Simulation summary

hydroxylated α-cristobalite SiO<sub>2</sub>(101) (4.9 OH/nm², single silanols), etch step (*O)3SnF + HF(g) + H2O(g) → (*O)2SnF2···*OH + H2O(g) (HF adding across the Sn-O back bond, with H2O as the proton's relay; Sn in place of the reacting Si atom), 1.63 nm² cell by r2SCAN+rVV10 => highest occupied level of the slab (before the step, relative to vacuum) -8.28 eV, lowest unoccupied level of the slab (before the step, relative to vacuum) -3.31 eV, highest occupied level of the slab (after the step, with any gaseous product gone, relative to vacuum) -8.37 eV, lowest unoccupied level of the slab (after the step, with any gaseous product gone, relative to vacuum) -3.53 eV
Si(111) surface with each topmost Si atom bonded to one H atom, etch step (*Si)SiH(OH)2 + HF(g) → *SiH + SiHF(OH)2(g) (HF breaking the last Si-Si back bond), 1.15 nm² cell by r2SCAN+rVV10 (remark: its k-points omit Γ, so the gap may be too wide) => highest occupied level of the slab (before the step, relative to vacuum) -4.89 eV, lowest unoccupied level of the slab (before the step, relative to vacuum) -3.46 eV, highest occupied level of the slab (after the step, with any gaseous product gone, relative to vacuum) -5.05 eV